Calculated properties

GaP, substitutional O impurity at the P site (O_P), in its lowest form at each charge by r2SCAN meta-GGA (remark: not checked against measurements) → relaxation volume in charge state 0 -12.4 Å^3, biaxial strain coefficient of the formation energy, (001) plane, tensile strain positive, charge state q = 0 78 meV/%, strain derivative of the defect formation energy for uniaxial stress along [110] (tensile strain positive), charge state 0, minimum over defect orientations 3 meV/%, strain derivative of the defect formation energy for uniaxial stress along [110] (tensile strain positive), charge state 0, maximum over defect orientations 74 meV/%
β-Si₃N₄, Si-O pair (Si_N–O_N), in its lowest form at each charge by r2SCAN meta-GGA (remark: not checked against measurements) → V_rel (q = -2, E_F = VBM) 16.9 Å^3, ΔV_rel (q = -2, E_F = E_C) 12.3 Å^3, strain derivative of the defect formation energy, dE_f/dε, for biaxial tension in the (001) plane, q = -2, E_F at the VBM -402 meV/%, rate of change of the formation energy with uniaxial-stress tensile strain along [100], q = -2, Fermi energy at the valence band edge, lowest value over orientations -172 meV/%, formation energy change per unit tensile strain under [100] uniaxial stress, highest value over orientations, q = -2, E_F at the valence band maximum -66 meV/%
NiAl (Pm-3m), Br trapped at a vacancy of Al, Br next to 8 Ni and 6 Al by r2SCAN meta-GGA (remark: rough, from a coarse k-mesh) → Ω_rel 8.7 Å^3
InP, H-P pair (Hᵢ–P_In), in its lowest form at each charge by DD-r2SCAN → V_rel (q = +1, E_F = VBM) -2.3 Å^3, ΔV_rel (q = +1, E_F = E_C) 11.7 Å^3, strain derivative of the defect formation energy, dE_f/dε, for biaxial tension in the (001) plane, q = +1, E_F at the VBM 9 meV/%, rate of change of the formation energy with uniaxial-stress tensile strain along [110], q = +1, Fermi energy at the valence band edge, lowest value over orientations -31 meV/%, formation energy change per unit tensile strain under [110] uniaxial stress, highest value over orientations, q = +1, E_F at the valence band maximum 41 meV/%
monoclinic HfO₂ (#14), H-F pair (Hᵢ–F_O), in its lowest form at each charge by HSE06 hybrid DFT (remark: the pair may not be bound; not checked against measurements) → V_rel (q = +2, E_F = VBM) 1.4 Å^3, ΔV_rel (q = +2, E_F = E_C) 1.5 Å^3, strain derivative of the defect formation energy, dE_f/dε, for biaxial tension in the (001) plane, q = +2, E_F at the VBM -23 meV/%, first derivative of the defect formation energy with respect to tensile strain, [100] uniaxial stress, q = +2, Fermi level pinned at the top of the valence band 45 meV/%
Cu, Sb substitutional (Sb_Cu) by RPBE (remark: the same calculation in PBEsol missed its lab check) → Ω_rel 12.2 Å^3, dE_f/dε for biaxial strain in the (111) plane, tension positive -124 meV/%, slope of defect formation energy vs. axial tensile strain, uniaxial stress in the [100] direction -18 meV/%
cubic Sc2O3 (Ia-3), F on O's site next to a vacancy of O, in its lowest form at each charge by r2SCAN meta-GGA (remark: not checked against measurements) → V_rel (q = -1, E_F = VBM) 5.7 Å^3, ΔV_rel (q = -1, E_F = E_C) 4.3 Å^3, lower bound over defect orientations of the formation energy change per unit tensile biaxial strain in the (001) plane, charge -1, Fermi level at VBM -77 meV/%, max. slope of formation energy vs. (001) biaxial tensile strain across orientational variants of the defect, q = -1, E_F = VBM -66 meV/%, rate of change of the formation energy with uniaxial-stress tensile strain along [110], q = -1, Fermi energy at the valence band edge, lowest value over orientations -56 meV/%, formation energy change per unit tensile strain under [110] uniaxial stress, highest value over orientations, q = -1, E_F at the valence band maximum -3 meV/%
AlAs, interstitial Li (Liᵢ), in the lowest form on its migration path by HSE06 hybrid DFT (remark: not checked against measurements) → V_rel (q = +1, E_F = VBM) 6.6 Å^3, ΔV_rel (q = +1, E_F = E_C) 3.2 Å^3
diamond cubic Si (Fd-3m), interstitial N, in the lowest form on its migration path by HSE06 hybrid DFT (remark: the same calculation in r2SCAN missed its lab check) → V_rel (q = -1, E_F = VBM) 10.1 Å^3, ΔV_rel (q = -1, E_F = E_C) 13.0 Å^3
InGaZnO₄ (#10), vacancy-Sn pair (V_O–Sn_Ga), with its cations ordered, in its lowest form at each charge by DD-r2SCAN (remark: the pair may not be bound; not checked against measurements) → V_rel (q = +3, E_F = VBM) 19.9 Å^3, ΔV_rel (q = +3, E_F = E_C) 30.9 Å^3, strain derivative of the defect formation energy, dE_f/dε, for biaxial tension in the (001) plane, q = +3, E_F at the VBM 110 meV/%, first derivative of the defect formation energy with respect to tensile strain, [100] uniaxial stress, q = +3, Fermi level pinned at the top of the valence band -15 meV/%
cubic In₂O₃, O interstitial (Oᵢ), in its lowest form at each charge by HSE06 hybrid DFT (remark: not checked against measurements) → V_rel (q = +2, E_F = VBM) 11.5 Å^3, ΔV_rel (q = +2, E_F = E_C) 23.4 Å^3, lower bound over defect orientations of the formation energy change per unit tensile biaxial strain in the (001) plane, charge +2, Fermi level at VBM -201 meV/%, max. slope of formation energy vs. (001) biaxial tensile strain across orientational variants of the defect, q = +2, E_F = VBM -50 meV/%, rate of change of the formation energy with uniaxial-stress tensile strain along [110], q = +2, Fermi energy at the valence band edge, lowest value over orientations -80 meV/%, formation energy change per unit tensile strain under [110] uniaxial stress, highest value over orientations, q = +2, E_F at the valence band maximum 7 meV/%
W (#229), vanadium substitutional by r2SCAN meta-GGA → point-defect relaxation volume from a 216-site supercell calculation -2.7 Å^3, separation between the defect atom and its nearest W neighbour 2.73 Å, Bader charge on the V point-defect atom 0.87 e
cubic Y₂O₃, yttrium–oxygen divacancy (V_Y–V_O), in its lowest form at each charge by DD-r2SCAN (remark: not checked against measurements) → V_rel (q = -2, E_F = VBM) 9.9 Å^3, ΔV_rel (q = -2, E_F = E_C) 0.6 Å^3
GaAs, interstitial N (Nᵢ), in the lowest form on its migration path by HSE06 hybrid DFT (remark: the same calculation in r2SCAN missed its lab check) → relaxation volume in charge state 0 11.0 Å^3
MgO, vacancy-In pair (V_Mg–In_Mg), in the lowest form on its migration path by DFT (PBEsol) (remark: a rival form or path lies close; not checked against measurements) → V_rel (q = -1, E_F = VBM) 8.1 Å^3, ΔV_rel (q = -1, E_F = E_C) -1.7 Å^3
LiAl (#227), Li-on-Al antisite (Li_Al) by r2SCAN meta-GGA → point-defect relaxation volume from a 108-site supercell calculation -2.0 Å^3, net atomic charge of antisite Li from Bader analysis 0.81 e
AuAl₂ (#225), interstitial O (Oᵢ), most stable site, O next to 2 Al by r2SCAN meta-GGA (remark: rough, from a coarse k-mesh) → Ω_rel 11.5 Å^3
4H-SiC, interstitial Ga (Gaᵢ), in the lowest form on its migration path by r2SCAN meta-GGA (remark: a rival form or path lies close; not checked against measurements) → V_rel (q = +1, E_F = VBM) 15.1 Å^3, ΔV_rel (q = +1, E_F = E_C) 15.5 Å^3
zircon-type ZrSiO₄, H-vacancy pair (Hᵢ–V_O), in its lowest form at each charge by HSE06 hybrid DFT (remark: not checked against measurements) → V_rel (q = -3, E_F = VBM) 6.5 Å^3, ΔV_rel (q = -3, E_F = E_C) -6.7 Å^3, strain derivative of the defect formation energy, dE_f/dε, for biaxial tension in the (001) plane, q = -3, E_F at the VBM -49 meV/%, rate of change of the formation energy with uniaxial-stress tensile strain along [100], q = -3, Fermi energy at the valence band edge, lowest value over orientations -55 meV/%, formation energy change per unit tensile strain under [100] uniaxial stress, highest value over orientations, q = -3, E_F at the valence band maximum 8 meV/%
AlN, Ti-Li pair (Ti_Al–Li_Al), in its lowest form at each charge by r2SCAN meta-GGA (remark: not checked against measurements) → relaxation volume in charge state 0 5.8 Å^3, biaxial strain coefficient of the formation energy, (001) plane, tensile strain positive, charge state q = 0 -207 meV/%, strain derivative of the defect formation energy for uniaxial stress along [100] (tensile strain positive), charge state 0, minimum over defect orientations -75 meV/%, strain derivative of the defect formation energy for uniaxial stress along [100] (tensile strain positive), charge state 0, maximum over defect orientations -73 meV/%
theta-Al₂O₃, vacancy-Si pair (V_O–Si_Al), in its lowest form at each charge by r2SCAN meta-GGA (remark: not checked against measurements) → relaxation volume in charge state 0 -2.7 Å^3
tetragonal rutile SnO₂, substitutional Y impurity at the Sn site (Y_Sn), in its lowest form at each charge by HSEsol (remark: not checked against measurements) → V_rel (q = +1, E_F = VBM) 10.6 Å^3, ΔV_rel (q = +1, E_F = E_C) 19.1 Å^3
quartz (SiO₂) (#154), substitutional Cr impurity at the Si site (Cr_Si), in its lowest form at each charge by HSE06 hybrid DFT (remark: not checked against measurements) → relaxation volume in charge state 0 6.1 Å^3
CuAl₂ (#140), substitutional Ru impurity at the Cu site (Ru_Cu) by r2SCAN meta-GGA → point-defect relaxation volume from a 192-site supercell calculation 3.9 Å^3, separation between the defect atom and its nearest Cu neighbour 2.51 Å, Bader charge on the Ru point-defect atom -4.14 e